r²SCAN+rVV10 gives one triplet O2 molecule in ZrSiO4 (amorphous) (at one cell's bottleneck, in a ring of 3 Zr, 2 Si and 5 O atoms, centred 1.95 Å from the nearest atom of the undisturbed glass, closest contact O to O 2.35 Å, at the transition state) (remark: a learned potential made the glass; bonds of the glass change; the search can miss sites where the gas takes an electron or reacts) a net molecular charge (Bader) of -0.13 e, a proportion of the isolated molecule's spin that remains localised on it of 0.93, a molecular bond length of 1.233 angstrom, a Δr_max of the host atoms of 0.47 angstrom and a deformation energy of the glass of 0.72 eV.
r²SCAN+rVV10 predicts that one triplet O2 molecule in amorphous La2Si2O7 (at one cell's bottleneck, in a ring of 3 La, 2 Si and 5 O atoms, centred 1.63 Å from the nearest atom of the undisturbed glass, closest contact O to O 2.34 Å, at the transition state) (remark: a learned potential made the glass; bonds of the glass change; the search can miss sites where the gas takes an electron or reacts; one of the path's saddles is unconfirmed, so the barrier may be too low; a lower path may be missing) has a net molecular charge (Bader) of -0.23 e, a proportion of the isolated molecule's spin that remains localised on it of 0.89, a molecular bond length of 1.246 angstrom, a Δr_max of the host atoms of 1.40 angstrom and a deformation energy of the glass of 1.50 eV.